Simulation summary

Within r²SCAN, CuNiSeS (space group R3m) (remark: metallic, and in good metals electrons carry most of the heat) is found to have a bulk over shear modulus of 4.38, a longitudinal sound speed of 4.33 km/s, a transverse sound speed of 1.81 km/s, a mean sound speed of 2.05 km/s, a Debye temperature of 232 K and a minimum lattice thermal conductivity of 0.64 W/(m K).

Within r2SCAN+rVV10 shifted to the HSE06 gap, alpha-Tl₂TeO₃ (space group Pban) is found to have a calculated onset above band gap of 0.26 eV, an onset of direct absorption at 10 per μm of 3.53 eV, a direct absorption at 589 nm of 0.00 per μm and an efficiency of an ideal solar cell 0.5 μm thick by direct absorption of 7.8 %.

Pd3Au12In (space group P4/mmm) was studied in r²SCAN, where its calculated band gap equals 0.00 eV.

Within r²SCAN, Ti₆CoRh (space group I4/mmm) is found to have a resistivity times mean free path along worst axis of 24.4 ×10⁻¹⁶ Ω m².